Calculated properties

TPSS predicts that arsenic substituting for silicon (AsSi) (next to 2 Ir, 2 Ni, 2 Pt and 2 Si) in IrPtNi₂Si₄ (iridium platinum nickel silicide) in Pm (12.5% As-doped) has a N(E) within ~0.4 eV of E_F of 0.302 states/eV per atom. DFT (PBEsol) predicts that a neutral Ge vacancy (next to 5 Ge and 5 Mo) in Mo2SiGe3 in Cm (36-atom cell) has a N(E) within ~0.4 eV of E_F of 0.373 states/eV per atom. optPBE-vdW gives a neutral aluminum-on-hafnium antisite (AlHf) in Hf₂NbAl intermetallic in P4/mmm (periodic cell with 32 atoms) a N(E) within ~0.4 eV of E_F of 0.883 states/eV per atom. r2SCAN+D4 predicts that La2Te5 in P21/m has a N(E) within ~0.4 eV of E_F of 0.214 states/eV per atom. DFT (LDA) predicts that zinc substituting for aluminum (ZnAl) in LaScAl₂ intermetallic in P4/mmm (25% Zn-doped) has a N(E) within ~0.4 eV of E_F of 0.701 states/eV per atom. HSE03 predicts that a neutral Nb vacancy (site 1 of 2) in Nb4GeC2Sb in P-6m2 (32-atom cell) has a N(E) within ~0.4 eV of E_F of 0.377 states/eV per atom. r2SCAN+rVV10 predicts that molybdenum substituting for ruthenium (MoRu) in Ru₂CoNi₂Al₅ intermetallic in P4/mmm (1 out of 8) has a N(E) within ~0.4 eV of E_F of 0.405 states/eV per atom, a degree of spin polarisation around E_F of 8.73 % and a total spin moment per cell of 4.441 μ_B. vdW-DF-cx predicts that an orthorhombic NiGe(0 1 0) slab in Pnma (3.4 Å thin film) has a N(E) within ~0.4 eV of E_F of 0.729 states/eV per atom. DFT (PBEsol) gives Mo₆IrPt intermetallic in Pm3̄ a N(E) within ~0.4 eV of E_F of 1.064 states/eV per atom. DFT (LDA) gives Au₆Si (gold silicide) in R3̄ a N(E) within ~0.4 eV of E_F of 0.294 states/eV per atom. DFT (PBEsol) predicts that germanium substituting for bismuth (GeBi) in Pd₆BBi₂ in Fm3̄m (1 out of 8) has a N(E) within ~0.4 eV of E_F of 0.639 states/eV per atom. DFT (r2SCAN) gives a neutral vacancy on the palladium sublattice (VPd) (13-fold site) in Pd₈Si₂S in P1̄ (periodic cell with 33 atoms) a N(E) within ~0.4 eV of E_F of 0.386 states/eV per atom. DFT (r2SCAN) predicts that Ti3MoC3N in Cm has a N(E) within ~0.4 eV of E_F of 0.348 states/eV per atom. DFT (r2SCAN) gives Sr3CaAl8 in P3m1 a N(E) within ~0.4 eV of E_F of 0.451 states/eV per atom. HSE03 gives anti-CdI2-type Ti₂O a N(E) within ~0.4 eV of E_F of 0.282 states/eV per atom. OFR2 predicts that Sc₂TeSe in R3m has a N(E) within ~0.4 eV of E_F of 0.471 states/eV per atom. hybrid DFT (HSE06) predicts that indium substituting for palladium (InPd) (site 2 of 2) in Ni3Ti-type Pd₃Ti (1 out of 36) has a N(E) within ~0.4 eV of E_F of 0.363 states/eV per atom. hybrid DFT (HSE06) gives Ni5Al3 in Cmmm a N(E) within ~0.4 eV of E_F of 0.303 states/eV per atom. r2SCAN+D3(BJ) gives Bi substituting for Sn (10-fold site) in Ti7Sn4 in C2/m (1 in 12) a N(E) within ~0.4 eV of E_F of 0.941 states/eV per atom. HSEsol gives Zn substituting for Be (11-fold site) in Be4B in P4/nmm (6.25% Zn) a N(E) within ~0.4 eV of E_F of 0.084 states/eV per atom. r2SCAN+rVV10 predicts that palladium substituting for copper (PdCu) in CoAuCuSn₃ intermetallic in P3̄m1 (1 out of 6) has a N(E) within ~0.4 eV of E_F of 0.484 states/eV per atom. hybrid DFT (HSE06) gives Cs₂Cd₂AsBi in P4mm a N(E) within ~0.4 eV of E_F of 0.053 states/eV per atom. vdW-DF-C09 gives a neutral scandium-on-copper antisite (ScCu) in Sc₅Fe₂Cu intermetallic in Fmmm (periodic cell with 32 atoms) a N(E) within ~0.4 eV of E_F of 1.274 states/eV per atom, a degree of spin polarisation around E_F of -18.10 %, a total spin moment per cell of 5.784 μ_B and a max. atomic spin moment m_s of 1.362 μ_B. MS-B86bl gives Y₈As₄PSe₃ in R3̄m a N(E) within ~0.4 eV of E_F of 0.284 states/eV per atom. DFT (PBEsol) predicts that a neutral Au vacancy in Zr3Pt2AuAl3 in P31m (54-atom cell) has a N(E) within ~0.4 eV of E_F of 0.576 states/eV per atom. DFT (PBEsol) gives a neutral Rh vacancy (12-fold site) in Ce4Rh12Si in Im-3m (34-atom cell) a N(E) within ~0.4 eV of E_F of 0.978 states/eV per atom. hybrid DFT (HSE06) predicts that Hf₃AuN (hafnium gold nitride) in Pm3̄m has a N(E) within ~0.4 eV of E_F of 0.390 states/eV per atom. DFT (r2SCAN) predicts that gallium substituting for cobalt (GaCo) in Fe₂CoSn₃ intermetallic in Cmmm (1 out of 6) has a N(E) within ~0.4 eV of E_F of 0.611 states/eV per atom, a degree of spin polarisation around E_F of -30.44 %, a total spin moment per cell of 37.49 μ_B and a max. atomic spin moment m_s of 2.725 μ_B. BLYP predicts that BaFe₂C₂ (barium iron carbide) in I4/mmm has a N(E) within ~0.4 eV of E_F of 0.744 states/eV per atom. MS1 predicts that a neutral tin-on-palladium antisite (SnPd) (site 1 of 4) in Pd₉AuSn₂ intermetallic in P4/mmm (periodic cell with 24 atoms) has a N(E) within ~0.4 eV of E_F of 0.591 states/eV per atom. optB88-vdW gives a neutral vacancy on the sulfur sublattice (VS) in In₆Se₃S₂ in C2/m (periodic cell with 33 atoms) a N(E) within ~0.4 eV of E_F of 0.212 states/eV per atom. HSEsol gives the neutral oxygen interstitial (Oᵢ) in Sn₄GeSi₉ in Cm (periodic cell with 42 atoms) (remark: doubtful: a reported test of magnetic order or of stability may not show what is said of it) a N(E) within ~0.4 eV of E_F of 0.091 states/eV per atom.